DFT results

tetragonal Hg2SSe in P-4m2, ε_[001] = -0.5%, uniaxial
functional: DFT-PBEsol
energy relative to the unstrained cell: 0.053 meV/atom
uniaxial stress, positive in tension: -0.104 GPa

cubic Ta7W in Im-3m, +3% biaxial strain parallel to (001)
functional: EAM (force field)
energy relative to the unstrained cell: 23.88 meV/atom
mean in-plane stress, positive in tension: 7.193 GPa

Mg3Zn5O8 in P3m1, +4.5% shear strain between [11-20] and [0001]
functional: PET-OMat-S (machine-learned potential)
energy relative to the unstrained cell: 3.444 meV/atom
shear stress: 1.941 GPa

tetragonal RuAl2 in I4/mmm, [100] axis strained by +2%, remaining dimensions unchanged
functional: DFT-PBE
energy relative to the unstrained cell: 4.713 meV/atom
uniaxial stress, positive in tension: 5.409 GPa

WMoTe4, two-dimensional crystal, biaxially strained in plane by +0.5%
functional: Stillinger-Weber (force field)
energy relative to the unstrained cell: 0.571 meV/atom
mean in-plane stress, positive in tension: 0.503 N/m

rhombohedral Li2TaNbO6 in R-3, +4.5% biaxial strain parallel to (0001)
functional: SevenNet-l3i5 (machine-learned potential)
energy relative to the unstrained cell: 28.75 meV/atom
mean in-plane stress, positive in tension: 8.622 GPa

Ga2SeS, two-dimensional crystal, biaxially strained in plane by +4.5%
functional: PET-OMAD-S (machine-learned potential)
energy relative to the unstrained cell: 31.62 meV/atom
mean in-plane stress, positive in tension: 3.475 N/m

Ni2Cu3 in C2/m, -2% uniaxial strain along [100]
functional: DFT-PBEsol
energy relative to the unstrained cell: 3.836 meV/atom
uniaxial stress, positive in tension: -5.592 GPa

Al4SbPAs2 in Pm, -3% biaxial strain in the (001) plane, other dimensions held
functional: PET-OMat-S (machine-learned potential)
energy relative to the unstrained cell: 23.04 meV/atom
mean in-plane stress, positive in tension: -5.373 GPa

SnWO5 in Pmn21, -4.5% biaxial strain in the (010) plane, other dimensions held
functional: PET-OMat-S (machine-learned potential)
remark: doubtful
energy relative to the unstrained cell: 84.00 meV/atom
mean in-plane stress, positive in tension: -22.80 GPa

rhombohedral Sb, +2% biaxial strain parallel to (0001)
functional: DFT-PBEsol
energy relative to the unstrained cell: 7.316 meV/atom
mean in-plane stress, positive in tension: 1.920 GPa

Fe4RhCo3 in P4/mmm, -3.6% biaxial strain in the (001) plane, other dimensions held
functional: MACE-MPA-0 (machine-learned potential)
energy relative to the unstrained cell: 47.27 meV/atom
mean in-plane stress, positive in tension: -18.07 GPa